Calculated properties

With ωB97M-V//ωB97X-D3(BJ), we obtain for the gas-phase dissociation Te(NHMe)(NEtMe)⁻ → Te(NHMe) + NEtMe⁻ (remark: not checked against measurements) a dissociation energy at 0 K of 1.49 eV.
With ωB97M-V//ωB97X-D3(BJ), we obtain for the gas-phase dissociation SbMe2(NiPr2)⁻ → SbMe(NiPr2) + CH3⁻ (remark: not checked against measurements; the ion is at best metastable) a dissociation energy at 0 K of 1.80 eV.